Crystal  Space group  System  Method  Remark  Result
tetragonal IrCo2Si3  P4/mmm  -  DFT (r2SCAN)  -  DOS near E_F (about ±0.2 eV) 0.629 states/eV per atom
BaAuSi2P3  P21/m  -  MACE-MPA-0 (machine-learned potential)  -  K_0 36 GPa
orthorhombic SnGeSi6  Pmm2  +1.5% shear, axes [010] and [001]  SevenNet-0 (machine-learned potential)  without LO-TO splitting  highest phonon wavenumber at q = 0 (without LO–TO splitting) 420 1/cm
YMoO3  Pnma  +2.4% uniaxial strain along [001]  PBEsol+DMFT  not the ground state  largest paramagnetic-state d-shell local moment at long times 2.646 μ_B; largest instantaneous d-electron local moment 2.843 μ_B
tetragonal CdBeO2  I-42d  under 12 GPa  PBEsol+D3(BJ)-ATM  without LO-TO splitting  highest phonon wavenumber at q = 0 (without LO–TO splitting) 819 1/cm
Zn3STe2  P-3m1  -  vdW-DF-cx  -  theoretical band-gap energy 0.00 eV
SnGe9  Cm  -  MACE-MPA-0 (machine-learned potential)  -  isotropic shear modulus μ (Hill approximation) 34.94 GPa; Young's modulus (Voigt–Reuss–Hill average) 89.35 GPa; polycrystalline Poisson's ratio ν (Hill average) 0.279; Vickers hardness (empirical model) 5.276 GPa; longitudinal sound speed in the polycrystalline material 4.656 km/s; S-wave velocity of the polycrystalline material 2.579 km/s
BSi2As  I-42d  -  hybrid DFT (HSE06)  -  theoretical min. direct gap 0.653 eV
trigonal Mo3TiSe2Te6  P3m1  under uniaxial strain of +2% in the [1-100] direction  rVV10  -  theoretical band-gap energy 0.00 eV
trigonal ScLi2O2F  P-3m1  -  DFT (LDA)  -  cell volume per atom 9.2 Å3/atom
tetragonal ZnAgAu2  P4/mmm  -  DFT (r2SCAN)  -  phonon-limited basal-plane resistivity at 300 K 5.028 micro-ohm cm; phonon-limited electrical resistivity ρ_c at 300 K 6.253 micro-ohm cm; electron-phonon coupling constant λ 0.339; electron mean free path at 300 K 17.82 nm
TlLaTe2  R3m  -  DFT-PBEsol  -  elastic Debye temperature θ_D 143.2 K
orthorhombic Sn2Zn2Mg4CaSr  Amm2  -  BEEF-vdW  -  E_form -0.30 eV/atom
CuAgHgSnS4  I-4  +2.25% biaxial strain in the (001) plane  DFT (r2SCAN)  without LO-TO splitting  highest phonon wavenumber at q = 0 (without LO–TO splitting) 325 1/cm
hexagonal CuNiMo  P-6m2  -  hybrid DFT (HSE06)  -  C13 110.2 GPa; C33 527.8 GPa; C44 70.01 GPa; polycrystalline Poisson's ratio ν (Hill average) 0.305; longitudinal sound speed in the polycrystalline material 6.122 km/s; S-wave velocity of the polycrystalline material 3.240 km/s
monoclinic Ge4S2SeTe  Cm  -  DFT (LDA)  -  E_form -0.22 eV/atom